The metal atom (of those within 4 Å) whose 1s level changes most at an O vacancy (charge +2) in non-crystalline In–Ga–Zn oxide with [In]:[Ga]:[Zn] = 2:1:2 was studied in DFT (r2SCAN) (remark: such values missed their lab check, which had only other elements; a learned potential made the glass; some sites include a lasting rearrangement of the glass), where its mean abs(C_Q) of ¹¹⁵In over 9 sites where the atom is In equals 318 MHz, its lower end of the range of ¹¹⁵In C_Q magnitudes at 9 indium sites equals 223 MHz, its max. absolute ¹¹⁵In QCC (C_Q, 9 In sites) equals 635 MHz, its 1σ width of the distribution of indium-115 quadrupolar coupling (C_Q) magnitudes over 9 In sites equals 129 MHz, its 3-site mean of the magnitude of C_Q = eQV_zz/h for In-115 bound to 4 O equals 387 MHz and its 4-site mean of the magnitude of C_Q = eQV_zz/h for In-115 bound to 5 O equals 287 MHz. β-Ga2O3 (C2/m) with substitutional W_Ga at a concentration of 3.2×10²¹ cm⁻³ (8.33% of Ga sites) (r2SCAN cell dimensions of the dopant-free crystal, periodic neutral dopants on 6-coordinate sites with O ligands, local point group m, spin-orbit effects excluded) was studied in TASK on r2SCAN geometries (remark: not checked against measurements), where its calculated undoped host band gap equals 4.060 eV. A hafnium interstitial in monoclinic HfO2 (P21/c) (charge -1, spin 1/2, about C1 symmetry, nucleus: O with 5 Hf at 2.12 to 2.30 Å, 2.19 Å from the atom with the most spin) was studied in r2SCAN on HSE06 geometries (remark: in a test radical the isotropic part was over 25% off the all-electron value), where its isotropic hyperfine parameter a for ¹⁷O equals -15.4 MHz and its b(¹⁷O) in A∥ = a + 2b equals -1.11 MHz. Within r2SCAN+rVV10, a freestanding Hf0.5Zr0.5O2 membrane with (001) faces and 8 cation layers, derived from the monoclinic P21/c polymorph (alternately stacked Hf and Zr planes, 2 F replacing one O at a coverage of 2 substitution(s) per 27 Å² cell on each face) (remark: not checked against measurements) is found to have a vertical distance from cation layer 7 to cation layer 8, counted from the face where the vacuum level is higher of 2.628 Å. gaseous BMe(OEt) (name: ethoxo(methyl)boron) was studied in ωB97M-V without VV10//ωB97X-D3(BJ), where its electric dipole moment equals 1.18 D. Within r2SCAN-D4/SMD//B3LYP-D4, Si-O scission by HF with HOAc (aqueous, SiO2 modeled as the cluster Si(OH)2F-OSiH3) (microsolvated by 3 additional H2O, c(preassociated etchant) = 1 mol/L, associative path) (remark: this method missed its lab check) is found to have a free energy of the pre-reaction complex with respect to the isolated reactants at 25 °C of 10.9 kJ/mol, a free energy of the Si–F bond-forming transition state TS1 relative to the isolated reactants at 25 °C of 32.3 kJ/mol, a free-energy difference at 25 °C (first intermediate, an adduct, minus separated reactants) of 8.6 kJ/mol, a Gibbs free energy change from the isolated reactants to the second transition state (hydrogen transfer) at 25 °C of 21.2 kJ/mol, a ΔG(IM2) relative to isolated reactants (adduct, T = 25 °C) of 25.8 kJ/mol and a Gibbs energy ΔG of the Si–O bond-breaking transition state TS3 at 25 °C referenced to infinitely separated reactants of 29.3 kJ/mol. Si:Sb (Fd-3m, [Sb] = 9.2×10²⁰ cm⁻³, 1.85% of Si sites) (without spin-orbit coupling, periodic arrangement of neutral dopant atoms, undoped bulk r2SCAN cell dimensions) was studied in HSE06 on r2SCAN geometries (remark: this method missed its lab check), where its calculated bandgap shift of the undoped host with the same number of added electrons and a uniform compensating background equals -0.031 eV, its m*_opt (undoped host + jellium, same electron concentration) equals 0.352 m_0 and its unscreened ωp of the jellium-compensated pristine host at equal electron concentration equals 1.90 eV. An indium–oxygen divacancy (V_{In}–V_{O}) in InGaZnO4 (P2/m) (Ga and Zn ordered in rows, charge 0, spin 1/2, on the In site with 6 O at a mean 2.19 Å and the O site with 3 In and 1 Zn at a mean 2.12 Å, about Cs symmetry) was studied in r2SCAN on HSE06 geometries, where its total spin population on the Ga atoms equals 0.00 electrons, its total spin population on the In atoms equals -0.01 electrons, its total spin population on the O atoms equals 0.99 electrons and its total spin population on the Zn atoms equals 0.03 electrons. H2 on θ-TaN(0001) carrying a complete NH overlayer in the lattice sites of the next N layer (adsorbed as the whole molecule, 1.12 per square nanometre) was studied in rev-vdW-DF2 (remark: not checked against measurements; an idealized termination), where its adsorption energy (negative if bound) equals -0.06 eV. S-for-Rh substitution at the Σ5 (310)[001] symmetric tilt grain boundary in RhAl of CsCl type (preferred segregation site, areal solute density 1/0.84 nm⁻²) was studied in DFT (r2SCAN), where its minimum S-Rh distance from the solute equals 2.27 Å, its minimum S-Al distance from the solute equals 2.30 Å, its Bader partial charge of the S impurity atom equals -1.15 e and its volume of the Voronoi polyhedron around the S solute equals 15.2 Å³. F-43m SiGe containing 2.2×10²⁰ cm⁻³ of Sb_Si defects (0.926% of Si sites) (ordered alloy, periodic dopants in charge state q = 0, undoped lattice parameters from r2SCAN, w/o SOC) was studied in TASK on r2SCAN geometries (remark: the same calculation in HSE06 missed its lab check), where its calculated Eg(doped) − Eg(undoped), taken between host-like band edges equals -0.015 eV. the reaction SiHCH2CHCH2* → SiCH2CHCH2* + H* on Si-terminated MnP-type RhSi(011) (axes b < a < c) was studied in harmonic transition-state theory on rev-vdW-DF2 (remark: this method missed its lab check on barriers; the saddle has no imaginary mode on a rigid slab), where its log10 k_fwd (s⁻¹) at 200 °C equals 9.2, its log10 k_fwd (s⁻¹) at 300 °C equals 10.0, its log10 k_fwd (s⁻¹) at 400 °C equals 10.6 and its log10 kb (s⁻¹ per site, unit coverages) at 300 °C equals 9.5. A surface Rh atom (bonded to 9 Rh, and to Br of the adsorbate; level with the adsorbate-free surface's top heavy atom; one of 3 alike) beside reacted HBr (split into Br (on Rh) and H (on Rh)) on clean Rh(111) surface (coverage 1.01 × 10¹⁴ cm⁻²) was studied in PBEsol ΔSCF on r2SCAN+rVV10 geometries (remark: other products may be lower), where its binding energy of the Rh 3d5/2 photoemission line (zero at the Fermi level, calibrated using one measured line) equals 306.88 eV and its Rh 3d5/2 BE shift from the substrate signal equals -0.34 eV. Within transition-state theory on HSE06-D3(BJ)//r2SCAN+rVV10, the reaction Cl* + AsH3 → AsH2* + HCl on Si0.5Ge0.5(100)-(2×1), with one Cl on each dimer atom (1.22 nm² cell, gas at 10 Pa) (remark: r2SCAN+rVV10 missed its lab check on sticking probabilities; one random arrangement of the alloy) is found to have an activation energy for reaction out of the adsorbed state from the Arrhenius equation at 250 °C of 0.85 eV, a log10(k/s⁻¹) from the adsorbed state at 250 °C of 2.7, a log10 of the reverse rate constant in s⁻¹ at 250 °C of 7.9 and a decadic logarithm of the reaction probability per incident molecule at 250 °C of -10.2. Carbon at the boron position in c-BN (defects of charge +1 at 1 × 10²⁰ cm⁻³, no scattering by free electrons or holes) was studied in PBEsol (partly with r2SCAN force constants) + T-matrix and Boltzmann transport (remark: the same calculation in r2SCAN missed its lab check on dopants that give free carriers; the defect's scattering is probably a little low), where its mean phonon-defect scattering rate τ⁻¹ at 3 THz from the force-constant perturbation VK alone equals 0.0031 ns⁻¹, its mean phonon-defect scattering rate τ⁻¹ at 4 THz from the force-constant perturbation VK alone equals 0.011 ns⁻¹, its mean phonon-defect scattering rate τ⁻¹ at 6 THz from the force-constant perturbation VK alone equals 0.070 ns⁻¹, its mean phonon-defect scattering rate τ⁻¹ at 8 THz from the force-constant perturbation VK alone equals 0.25 ns⁻¹, its mean phonon-defect scattering rate τ⁻¹ at 12 THz from the force-constant perturbation VK alone equals 1.6 ns⁻¹ and its mean phonon-defect scattering rate τ⁻¹ at 16 THz from the force-constant perturbation VK alone equals 7.1 ns⁻¹. Within DFT (PBEsol), GaN (wurtzite), B content 16.7% of cation sites ((0001) epitaxial film, -2% biaxial strain, alloy modeled by one Ga40B8N48 SQS) (remark: not checked against measurements) is found to have a longitudinal sound velocity v33^D of 8.29 km s⁻¹.